[HSE06] Pb3CdSnS5 [R3m]: length of lattice vector a = 4.125 angstrom, cell parameter along the c axis = 50.53 angstrom, crystallographic density Dx = 6.776 g/cm^3, mean NN distance = 2.891 angstrom
[PBEsol] rhombohedral Be3ZnSeTe3 [R3m, No. 160]: computed energy band gap = 1.33 eV